1. As2Cu2U in P-3m1, No. 164, silver-for-copper substitution (Ag_Cu), site fraction 1/12: r2SCAN meta-GGA (remark: doubtful: the cell isn't fully relaxed) DOS within ~0.4 eV of EF 0.592 states/eV per atom, spin polarization around the Fermi energy 59.06 %, net spin magnetic moment per cell 12.33 μ_B, largest local magnetic moment (spin contribution) 2.078 μ_B
2. AgCu8Sn3 in C2, neutral Ag-on-Sn antisite (next to 12 Cu), 48-atom cell: r2SCAN+rVV10+SOC DOS within ~0.4 eV of EF 0.261 states/eV per atom
3. MgHgZn2Se4 in I-4: DFT (PBEsol) formation enthalpy -0.68 eV per atom
4. HgZn4Te5 in I-4m2: DFT (PBEsol) theoretical width of the largest electronic gap close to EF 0.677 eV, theoretical ε(lowest unoccupied) − ε(highest occupied) 0.677 eV
5. Tl3AsSe3 in R3m, neutral Se-on-As antisite, 28-atom cell, from the pure elements: rev-vdW-DF2 (remark: doubtful: it includes the strain energy of another functional's geometry) defect formation enthalpy ΔHf 1.02 eV
6. Ag4In8La in C2/m, No. 12, platinum-for-silver substitution (Pt_Ag) (site 2 of 2), 12.5% Pt-doped: DFT (PBEsol) DOS within ~0.4 eV of EF 0.362 states/eV per atom
7. Br2ClZr in Amm2, No. 38, neutral chlorine vacancy (V_Cl), 32-atom host supercell, chemical potentials taken from the elemental phases: r2SCAN+D3(BJ) defect formation enthalpy ΔHf 4.56 eV
8. CoO6RuSr3 in R-3c, No. 167, iron-for-ruthenium substitution (Fe_Ru), site fraction 1/4: DFT (PBEsol) substitution energy -1.09 eV
9. Cu2IrNi3 in P-3m1, No. 164: HSE06 hybrid DFT (remark: doubtful) magnetic moment per atom 0.66 μB/atom
10. LaNiSb in P6_3/mmc, No. 194: MS-PBEl DOS within ~0.2 eV of EF 0.493 states/eV per atom
11. Al2CuMgPd2Y3 in Amm2, No. 38: DFT (PBEsol) volume per atom 19.6 Å³/atom
12. K4O4Th(010) slab in C2/m, No. 12, t_film = 5.6 Å: DFT (PBEsol) ionisation energy 2.25 eV
13. IORb3(11-20) slab in P6_3/mmc, No. 194, t_film = 11.6 Å: r2SCAN meta-GGA electron affinity 0.81 eV
14. 2H-tin disulfide, sheet, layer count 5: PBEsol+D3(BJ) electron affinity 5.26 eV [experimental value: SnS2 (P-3m1): electron affinity = 4.16 eV (single crystal, 300 K, slight surface contamination, possible band bending, XPS and IPES)]
15. ordered W0.25Mo0.75 in Fm-3m, No. 225, iron-for-molybdenum substitution (Fe_Mo) (next to 8 Mo), site fraction 1/24: r2SCAN+rVV10 (remark: doubtful: the moment doesn't fit the electron count, so bands are partly filled on this k-mesh) net spin magnetic moment per cell 3.623 μ_B, largest local magnetic moment (spin contribution) 3.074 μ_B
16. Co4Rh3(11-20) slab in R-3m, No. 166, t_film = 6.5 Å: r2SCAN+rVV10 (remark: doubtful) spin polarization around the Fermi energy -63.13 %